compound  symmetry  theory  remark  HSE06 minimum direct gap deformation potential dE_g^dir/d ln V [eV]
ordered BaMg₁.₅Zn₀.₅P₂  P-3m1, no. 164  HSE06  -  0.57
Na₂KP  Fm-3m, no. 225  HSE06  -  -5.74
ErAgCs₂Br₆  Fm-3m, no. 225  HSE06 under pressure (with r²SCAN's cells and pressures)  4f levels left out  -4.86
CdK₄Rb₂P₂Te  P4/mmm, no. 123  HSE06 under pressure (with r²SCAN's cells and pressures)  -  -2.32
CdGeP₂ chalcopyrite  -  HSE06 under pressure (with r²SCAN's cells and pressures)  -  -7.10
Cd₂VO₇P  P2₁, no. 4  HSE06 under pressure (with r²SCAN's cells and pressures)  -  -0.82
LaB₃C₃ clathrate  -  HSE06 under pressure (with r²SCAN's cells and pressures)  -  -2.56
InErCs₂Br₂Cl₄  P4/mnc, no. 128  HSE06 under pressure (with r²SCAN+rVV10's cells and pressures)  4f levels left out  4.05
Cs2ErGaBr6  P21/c  HSE06 under pressure (with r²SCAN+rVV10's cells and pressures)  4f levels left out  4.64